Simulation summary

- bare Ge(100), with buckled dimers (p(2×2)), surface Ge atom (bonded to 3 Ge, and to Mo of the adsorbate; 0.5 Å below the adsorbate-free surface's top heavy atom) beside intact adsorbed MoO2Cl2, coverage 0.78 per nm²: r2SCAN ΔSCF on r2SCAN+rVV10 geometries (remark: its lab check passed, but had no case like this; a 3p hole stands in for the 3d one) Ge 3d5/2 binding energy (referenced to the vacuum level of the adsorbate-free surface, calibrated to one measured line) 33.65 eV, Ge 3d5/2 CLS relative to the substrate component -0.15 eV, initial-state contribution to the substrate-referenced germanium 3d5/2 binding-energy shift -0.08 eV, final-state contribution to the Ge 3d5/2 core-level shift relative to the substrate peak -0.07 eV